DFT results

Au2SiTe3 (Cmc2_1, #36); MACE-MPA-0+D3(BJ) (machine-learned potential); enthalpy of formation: 0.07 eV atom⁻¹
Heusler TiCo2Al (Fm-3m); r²SCAN+SOC; magnetization M: 0.25 μB per atom; vs observed: saturation moment per atom = 0.175 μB (L2_1)
In2GaAs2Bi (Cm, #8); GGA-PBEsol (remark: without LO-TO splitting); highest Γ-point phonon frequency: 240 cm⁻¹
Hg2Cd3MgTe6 (P3m1, #156), ε_[1-100] = +3.6%, uniaxial; r²SCAN (remark: without LO-TO splitting); highest Γ-point phonon frequency: 257 cm⁻¹